When the reaction Al-O + HCl → Al-Cl + H-O of one molecule with one Al-O bond in Al₃O₃N glass (Al–O site (1.7 Å, chosen for a low product energy), product: attacked Al bonded to 4 O, leaving O to 2 Al, angle 166° relative to the bond) is calculated with r²SCAN+rVV10 (remark: a learned potential made the glass; other bonds change too; the molecule falls apart with no barrier; the attacked bond doesn't fully break), the d(Al–O) between the attacked and leaving atoms is 1.89 Å, the r(Al_attacked–Cl_molecule) is 2.65 Å, the distance between the attacking molecule's chlorine and the transferring hydrogen is 3.65 Å and the distance between the leaving O and the transferred H is 0.98 Å.